DFT results

Tl2PbCu(NO2)6 [Fmmm] | r2SCAN meta-GGA | elastic stiffness constant C<sub>11</sub>: 74.5 GPa | elastic stiffness constant C<sub>12</sub>: 25.8 GPa | elastic stiffness constant C<sub>13</sub>: 17.0 GPa | elastic stiffness constant C<sub>22</sub>: 72.5 GPa | elastic stiffness constant C<sub>23</sub>: 17.1 GPa | elastic stiffness constant C<sub>33</sub>: 61.4 GPa
CuSnSbS<sub>4</sub> [Imma] | r2SCAN meta-GGA | elastic stiffness constant C<sub>44</sub>: 31.4 GPa | elastic stiffness constant C<sub>55</sub>: 29.5 GPa | elastic stiffness constant C<sub>66</sub>: 21.4 GPa
Ba<sub>3</sub>Zn<sub>2</sub>Si<sub>4</sub> [C2/m] | r2SCAN meta-GGA | elastic stiffness constant C<sub>46</sub>: -4.6 GPa
SiSeS [C2/m] | r2SCAN+rVV10 | elastic stiffness constant C<sub>11</sub>: 19.0 GPa | elastic stiffness constant C<sub>12</sub>: 1.8 GPa | elastic stiffness constant C<sub>13</sub>: 5.8 GPa | elastic stiffness constant C<sub>22</sub>: 116 GPa | elastic stiffness constant C<sub>23</sub>: 2.7 GPa | elastic stiffness constant C<sub>33</sub>: 20.7 GPa
Tl<sub>2</sub>CdGeTe<sub>4</sub> [I-42m] | r2SCAN+rVV10 | elastic stiffness constant C<sub>11</sub>: 38.7 GPa | elastic stiffness constant C<sub>12</sub>: 20.0 GPa | elastic stiffness constant C<sub>13</sub>: 17.6 GPa | elastic stiffness constant C<sub>33</sub>: 60.9 GPa | elastic stiffness constant C<sub>44</sub>: 14.0 GPa | elastic stiffness constant C<sub>66</sub>: 13.3 GPa
ScCuIn [P-62m] | r2SCAN meta-GGA | elastic stiffness constant C<sub>11</sub>: 168 GPa | elastic stiffness constant C<sub>12</sub>: 48.7 GPa | elastic stiffness constant C<sub>13</sub>: 79.4 GPa | elastic stiffness constant C<sub>33</sub>: 105 GPa | elastic stiffness constant C<sub>44</sub>: 80.5 GPa
VFe<sub>6</sub>Al<sub>5</sub> [P2/m] | r2SCAN meta-GGA | elastic stiffness constant C<sub>46</sub>: 12.6 GPa
ilmenite-type AgSbO<sub>3</sub> | r2SCAN meta-GGA (remark: elastically unstable) | elastic stiffness constant C<sub>15</sub>: -1.0 GPa
AgCuCs4As2 [No. 12] | r2SCAN+rVV10 | elastic stiffness constant C<sub>46</sub>: 0.0 GPa
Pd<sub>6</sub>Ag<sub>2</sub>Sn [C2/m] | r2SCAN meta-GGA (remark: elastically unstable) | elastic stiffness constant C<sub>44</sub>: 21.2 GPa | elastic stiffness constant C<sub>55</sub>: 34.5 GPa | elastic stiffness constant C<sub>66</sub>: 43.0 GPa | elastic stiffness constant C<sub>15</sub>: -22.7 GPa | elastic stiffness constant C<sub>25</sub>: 41.7 GPa | elastic stiffness constant C<sub>35</sub>: -9.4 GPa
LaAuS2 [P21/m] | r2SCAN+rVV10 | elastic stiffness constant C<sub>46</sub>: -0.9 GPa
K3Hg11 [Immm] | r2SCAN meta-GGA | elastic stiffness constant C<sub>11</sub>: 26.7 GPa | elastic stiffness constant C<sub>12</sub>: 18.0 GPa | elastic stiffness constant C<sub>13</sub>: 11.1 GPa | elastic stiffness constant C<sub>22</sub>: 18.4 GPa | elastic stiffness constant C<sub>23</sub>: 13.4 GPa | elastic stiffness constant C<sub>33</sub>: 25.2 GPa
EuNiIn4 [Cmcm] | r2SCAN meta-GGA | elastic stiffness constant C<sub>44</sub>: 32.2 GPa | elastic stiffness constant C<sub>55</sub>: 48.4 GPa | elastic stiffness constant C<sub>66</sub>: 36.9 GPa
Ba<sub>3</sub>GaAs [C2/m] | r2SCAN+rVV10 (remark: elastically unstable) | elastic stiffness constant C<sub>44</sub>: 13.0 GPa | elastic stiffness constant C<sub>55</sub>: 13.4 GPa | elastic stiffness constant C<sub>66</sub>: 1.9 GPa | elastic stiffness constant C<sub>15</sub>: -7.3 GPa | elastic stiffness constant C<sub>25</sub>: -1.9 GPa | elastic stiffness constant C<sub>35</sub>: -2.3 GPa
Y<sub>2</sub>Co<sub>2</sub>Sn<sub>2</sub>C [C2/m] | r2SCAN meta-GGA | elastic stiffness constant C<sub>46</sub>: 2.0 GPa
BaAl2Cl8 [P2/c] | r2SCAN+rVV10 | elastic stiffness constant C<sub>44</sub>: 8.7 GPa | elastic stiffness constant C<sub>55</sub>: 4.2 GPa | elastic stiffness constant C<sub>66</sub>: 3.4 GPa | elastic stiffness constant C<sub>15</sub>: -1.4 GPa | elastic stiffness constant C<sub>25</sub>: -2.9 GPa | elastic stiffness constant C<sub>35</sub>: -2.4 GPa
ordered Ca<sub>4</sub>As<sub>2.5</sub>P<sub>0.5</sub> [I-4] | r2SCAN+rVV10 | elastic stiffness constant C<sub>11</sub>: 104 GPa | elastic stiffness constant C<sub>12</sub>: 24.6 GPa | elastic stiffness constant C<sub>13</sub>: 26.1 GPa | elastic stiffness constant C<sub>33</sub>: 99.1 GPa | elastic stiffness constant C<sub>44</sub>: 20.2 GPa | elastic stiffness constant C<sub>66</sub>: 23.4 GPa
Ag<sub>2</sub>ZnIn<sub>2</sub>S<sub>5</sub> [Cm] | r2SCAN meta-GGA | elastic stiffness constant C<sub>46</sub>: -4.5 GPa
Cu<sub>6</sub>AlSn [Pmm2] | r2SCAN meta-GGA | elastic stiffness constant C<sub>44</sub>: 47.2 GPa | elastic stiffness constant C<sub>55</sub>: 55.9 GPa | elastic stiffness constant C<sub>66</sub>: 60.4 GPa
Pd<sub>5</sub>Bi [C2/m] | r2SCAN meta-GGA | elastic stiffness constant C<sub>46</sub>: -17.6 GPa
BaCo(SeO<sub>3</sub>)<sub>2</sub> [Pnma] | r2SCAN+U | elastic stiffness constant C<sub>44</sub>: 26.7 GPa | elastic stiffness constant C<sub>55</sub>: 30.8 GPa | elastic stiffness constant C<sub>66</sub>: 32.9 GPa
FePt3 [Cmmm] | r2SCAN meta-GGA | elastic stiffness constant C<sub>44</sub>: 107 GPa | elastic stiffness constant C<sub>55</sub>: 62.6 GPa | elastic stiffness constant C<sub>66</sub>: 112 GPa
Ni3GeS4 [C2] | r2SCAN meta-GGA | elastic stiffness constant C<sub>11</sub>: 134 GPa | elastic stiffness constant C<sub>12</sub>: 67.1 GPa | elastic stiffness constant C<sub>13</sub>: 50.1 GPa | elastic stiffness constant C<sub>22</sub>: 104 GPa | elastic stiffness constant C<sub>23</sub>: 67.3 GPa | elastic stiffness constant C<sub>33</sub>: 140 GPa
Mg5Ag6In [Immm] | r2SCAN meta-GGA | elastic stiffness constant C<sub>44</sub>: 56.3 GPa | elastic stiffness constant C<sub>55</sub>: 15.3 GPa | elastic stiffness constant C<sub>66</sub>: 56.0 GPa